DFT results

GGA-PBEsol run on LiRaAgAs2 (I-4m2), (100) face, film thickness 6.9 Å finished: near-Fermi-level density of states (DOS, window half-width ≈ 0.2 eV) = 0.297 states/eV per atom